Computed values

1. Al(hfac)(CH3)2 adsorbed on Rh(111), hfac: hexafluoroacetylacetonate: r2SCAN+rVV10//rev-vdW-DF2 (remark: the same calculation in rev-vdW-DF2 missed its lab check; a bond is so stretched that an adsorbate may be little more than its pieces; some starts fell apart, so it may be short-lived; the slab's lower magnetic state isn't used) E<sub>ad</sub> (negative = bound) -3.40 eV, formation energy E<sub>f</sub> with respect to solid aluminum and gaseous CH<sub>4</sub>, H<sub>2</sub>O, HF and H<sub>2</sub> 6.57 eV
2. Zn<sub>7</sub>Nb<sub>6</sub> (R-3m, rhombohedral), r2SCAN structure: r2SCAN with spin–orbit coupling ρλ along the a axis at constant λ 37.1 ×10⁻¹⁶ Ω m², ρ₀λ product along c (constant mean free path approximation) 24.8 ×10⁻¹⁶ Ω m², ratio λ/⟨σ⟩ of mean free path to direction-averaged conductivity (constant λ) 31.9 ×10⁻¹⁶ Ω m²
3. HCl on Mo(110) with 8.9 preadsorbed Cl atoms per nm², 1.12 nm² cell: rev-vdW-DF2 Cl-H bond length of the adsorbed species 1.30 angstrom
4. amorphous InGaZnO4 of low density (5.24 g/cm³), O atom (bonded to 2 In and 1 Ga; 2.89 Å from the defect) at interstitial H (charge -1; as H on metal; nearest metals Zn at 1.6 Å, Zn at 1.7 Å, Ga at 2.7 Å, Zn at 3.1 Å and In at 3.1 Å): HSE06 on r2SCAN geometries (remark: such values missed their lab check; a learned potential made the glass; usually not the lowest form at this charge) ¹⁷O quadrupole coupling constant (C_Q) 5.70 MHz
5. pair of neutral B and Mn atoms in vacuum, lowest electronic state found, the interaction energy over the bare nuclei's repulsion: scalar-relativistic r2SCAN (remark: not checked against measurements) ratio of the interatomic potential to the unscreened nuclear Coulomb repulsion at 1.4 Å 2.05e-05, ratio of the interatomic potential to the unscreened nuclear Coulomb repulsion at 1.5 Å -0.000802, ratio of the interatomic potential to the unscreened nuclear Coulomb repulsion at 1.6 Å -0.00147
6. silicon-doped germanium (Fd-3m) with a substitutional dopant concentration of 3.4×10²⁰ cm⁻³ (0.781 at.%), periodic array of neutral dopants, at the undoped r2SCAN lattice, no spin-orbit coupling, conduction band edge taken at L: HSE06 on r2SCAN geometries (remark: not checked against measurements) energy separation of the Γ valley from the lowest conduction band minimum in the undoped crystal -0.041 eV, Δ(E<sub>Γ</sub> − E<sub>c</sub>) of the Γ conduction valley on doping 0.009 eV, energy of the Δ valley (0.81 of the way from Γ to X) above the conduction band minimum in the undoped host 0.322 eV, change with doping in the height above the conduction band edge of the valley lying 0.81 of the way from Γ to X -0.006 eV
7. Hf<sub>0.5</sub>Zr<sub>0.5</sub>O<sub>2</sub> (polar orthorhombic Pca2₁) doped with Ba on 3.12% of the cation sublattice and charge-balanced by vacancies on 1.56% of O sites, (001) film at +3% biaxial strain, one quasi-random Zr16Hf15BaO63 cell: DFT (LDA) (remark: not checked against measurements) calculated energy band gap (counting any defect levels) 3.45 eV
8. PbTi<sub>2</sub>C (P6<sub>3</sub>/mmc, hexagonal), r2SCAN structure: r2SCAN with spin–orbit coupling + Boltzmann transport with a constant mean free path (remark: the same calculation in r2SCAN missed its lab check; so anisotropic that a polycrystal's value can lie far from the mean) n<sub>H</sub>(295 K) from the magnitude of the mean Hall coefficient 1.65 ×10²² cm⁻³, Hall mobility at 295 K normalized to a 1 nm mean free path 2.81 cm² V⁻¹ s⁻¹
9. clean NiAl(110) with adsorbed NbCl<sub>5</sub>, coverage 1.08 per nm², intact: r2SCAN+rVV10 net QTAIM charge of the adsorbate -1.64 e, change in surface work function due to the adsorbate 0.84 eV, unsigned net spin moment of the adsorbate by Hirshfeld population analysis 1.05 μB
10. Ge-doped layered hexagonal Al<sub>0.67</sub>Sc<sub>0.33</sub>N with charge-compensating cation vacancies (Ge on 6.25%, vacancies on 2.08% of cation sites), layers held flat, stress-free, one quasi-random Al28Sc16Ge3N48 cell: DFT (LDA) (remark: the same calculation in HSE06 missed its lab check) calculated energy band gap (counting any defect levels) 1.85 eV
11. gaseous SiBr(OMe)3⁺, doublet, cation of: bromotrimethoxysilane: ωB97X-D3(BJ) r(Si-Br) 2.260 angstrom, shortest Si–O bond length (central atom to ligand) 1.574 angstrom, maximum centre-to-ligand Si–O distance 1.664 angstrom, smallest ∠(Br–Si–O) 80 degrees, largest angle subtended at Si by Br and O 113 degrees, smallest ∠(O–Si–O) 112 degrees
12. GaEt3 adsorbed on chlorinated monoclinic HfO2(-111), with 2.3 terminal Cl and 6.9 bridging Cl per nm², coverage 0.76 per nm², intact: r2SCAN+rVV10 slab deformation energy 0.01 eV, molecular deformation energy on adsorption 0.04 eV, interaction energy of the deformed adsorbate and surface -0.76 eV, ΔE<sub>c</sub>,nl on adsorption (nonlocal dispersion term) -0.47 eV
13. AlN(0001) (top-layer Al sites: 75% Al-NH<sub>2</sub>, 25% Al-NH<sub>3</sub>), etch step *Al + *NH2 + HF(g) + HF(g) → *Al-F + HF(g) + NH3(g) (HF turning NH2 into NH3, with a second HF as the proton's relay), 1.00 nm² cell: r2SCAN+rVV10 (remark: not checked against measurements; the polar slab has an unscreened field) co-adsorption energy of the two reactant molecules (negative if bound) -0.61 eV, E(separated products) − E(separated reactants) -1.71 eV, final-state energy relative to the separated reactants (products still adsorbed) -0.71 eV
14. TiO<sub>2</sub>:In,Li (rutile, 1 In_Ti + 1 Li_i in 8 f.u.), lowest arrangement found, stress-free, space group P1, the ideal rutile cell's axes a ≤ b, single domain at 0 K and fixed strain: DFT (LDA) (remark: the same calculation in r2SCAN+rVV10 missed its lab check; functionals disagree on how polar it is; seems to include a switch that may be irreversible; the cell is polar, so this may be a frozen ferroelectric's response; undoped rutile TiO2 comes out much too soft) secant permittivity along c between ±1 MV/cm 127, field-induced polarization at 1 MV/cm along c (stiffer field polarity) 8.98 μC/cm², energy-storage density W at E = 1 MV/cm (E ∥ c, stiffer polarity) 4.29 J/cm³, electric polarisation induced by a 1 MV/cm field in the more polarisable sense of the c axis 13.37 μC/cm², ESD at 1 MV/cm (along c, softer polarity) 4.37 J/cm³
15. the Σ35 (513)[11-2] symmetric tilt grain boundary in diamond-cubic Si: DFT-r2SCAN (remark: from thin grains and few k-points, so it can be tenths of an eV off) topmost occupied level with respect to the bulk VBM -0.04 eV, lowest empty level relative to the bottom of the bulk conduction band 0.22 eV
16. zinc-blende AlP, Ga<sub>Al</sub>, neutral: DFT-r2SCAN Ga off-site displacement Δr 0.00 angstrom
17. atomic N adsorbed on amorphous Si3N4 with 4.3 NH2 and 4.3 NH per nm², coverage 0.86 per nm²: RPBE-D3//r2SCAN+rVV10 (remark: not checked against measurements; one small patch, and a learned potential made the glass; the surface is metastable, as it has a lower form; a bond of the surface opens) energy of adsorption, negative when adsorption is favorable -3.16 eV, adsorption energy relative to ½ N<sub>2</sub> 1.89 eV
18. gas-phase reaction AlFCl2 → AlCl2 + F: r2SCAN-D4//PBE0-D3(BJ) (remark: not checked against measurements) BDE_298 626.3 kJ mol⁻¹
19. GaPdLi<sub>2</sub> (F-43m, cubic), (001) top surface, current in that plane and perpendicular to [110], single crystal with fully diffuse surfaces: r2SCAN + a Boltzmann size-effect model (remark: not checked against measurements; its bulk resistivity comes from a calculation that missed its lab check) resistivity at 295 K for a film thickness of 5 nm 18.1 μΩ cm, resistivity at 295 K for a film thickness of 10 nm 13.4 μΩ cm, resistivity at 295 K for a film thickness of 20 nm 10.9 μΩ cm
20. dissociation of adsorbed BHF into adsorbed BF and H on W(110): optB88-vdW//rev-vdW-DF2 (remark: the same calculation in rev-vdW-DF2 missed its lab check) E<sub>a</sub> from the adsorbed reactant 0.13 eV
21. HfF<sub>4</sub>(100) with a single extra HfF<sub>4</sub> formula unit, reaction Hf(py)* + pyridine(g) → Hf(py)2* (py = pyridine) at the added Hf atom (originally bonded to 6 F), 1.52 nm² cell: rev-vdW-DF2//r2SCAN+rVV10 (remark: not checked against measurements) ΔE<sub>uptake</sub> of the ligand -1.45 eV
22. B2 AlPd, (001) top surface, current along [100], single crystal with fully diffuse surfaces: r2SCAN + a Boltzmann size-effect model (remark: not checked against measurements; its bulk resistivity comes from a calculation that missed its lab check) line resistivity at 295 K (5 nm CD, aspect ratio 1) 24.7 μΩ cm, line resistivity at 295 K (10 nm CD, aspect ratio 1) 16.8 μΩ cm, line resistivity at 295 K (20 nm CD, aspect ratio 1) 12.3 μΩ cm
23. hcp Ru(0001) / one sheet of graphene / fcc Rh(111) junction, listed from the bottom up, matched at 13:16:13 surface cells, strained by up to 0.8%, each crystal's close-packed rows turned from the last one's by 14° then 14°, taking the sheet's zigzag rows: vdW-DF-cx (remark: the same calculation in r2SCAN missed its lab check; an idealized interface; a layer is distorted or partly rebuilt) work of adhesion (between the lower Ru and the graphene) 1.57 J/m², work of adhesion (between the graphene and the upper Rh) 1.40 J/m²
24. gas-phase reaction GaCl2(Me-amd) → GaCl(Me-amd) + Cl, Me-amd: N,N'-dimethylacetamidinato: CCSD(T)//PBE0-D3(BJ) (remark: not checked against measurements) BDE_298 439.7 kJ mol⁻¹